Calculated properties

* α-quartz SiO2 (P3221), interstitial K: DFT-r2SCAN (remark: this charge state isn't settled) K–O nearest-neighbour bond length for charge 0 2.41 angstrom
* anatase titanium dioxide, substitutional K on the Ti site: DFT-HSE06 (remark: this charge state isn't settled) K–O nearest-neighbour bond length for charge +3 2.49 angstrom, potassium displacement from the lattice site in the +3 charge state 1.30 angstrom, K–O nearest-neighbour bond length for charge +2 2.48 angstrom, potassium displacement from the lattice site in the +2 charge state 1.37 angstrom, K–O nearest-neighbour bond length for charge -1 2.35 angstrom, potassium displacement from the lattice site in the -1 charge state 1.06 angstrom
* o-HfO2 (Pca21, #29), K-for-Hf substitution (KHf): DD-RSH-CAM K–O nearest-neighbour bond length for charge +3 2.35 angstrom, potassium displacement from the lattice site in the +3 charge state 0.50 angstrom, K–O nearest-neighbour bond length for charge 0 2.39 angstrom, potassium displacement from the lattice site in the 0 charge state 0.43 angstrom, K–O nearest-neighbour bond length for charge -1 2.40 angstrom, potassium displacement from the lattice site in the -1 charge state 0.42 angstrom
* rhombohedral ZnInGaO4 (R3m, #160), K-for-In substitution (KIn): DFT-r2SCAN K–O nearest-neighbour bond length for charge -1 2.44 angstrom, potassium displacement from the lattice site in the -1 charge state 0.21 angstrom, K–O nearest-neighbour bond length for charge -2 2.49 angstrom, potassium displacement from the lattice site in the -2 charge state 0.05 angstrom
* monoclinic ZrO2 (P21/c, #14), K in an interstitial position (K_i): DD-RSH-CAM (remark: this charge state isn't settled) K–O nearest-neighbour bond length for charge -1 2.24 angstrom
* alpha-Al2O3, K in an interstitial position (K_i): DFT-HSE06 (remark: this charge state isn't settled) K–O nearest-neighbour bond length for charge -1 2.17 angstrom
* B-Ta2O5 (C2/c, #15), K-for-Ta substitution (KTa): DFT-r2SCAN (remark: this charge state isn't settled) K–O nearest-neighbour bond length for charge -4 2.31 angstrom, potassium displacement from the lattice site in the -4 charge state 0.11 angstrom
* zircon-type ZrSiO4, K-for-Zr substitution (KZr): DFT-HSE06 (remark: this charge state isn't settled) K–O nearest-neighbour bond length for charge +1 2.36 angstrom, potassium displacement from the lattice site in the +1 charge state 0.35 angstrom, K–O nearest-neighbour bond length for charge -1 2.29 angstrom, potassium displacement from the lattice site in the -1 charge state 0.20 angstrom, K–O nearest-neighbour bond length for charge -3 2.34 angstrom, potassium displacement from the lattice site in the -3 charge state 0.00 angstrom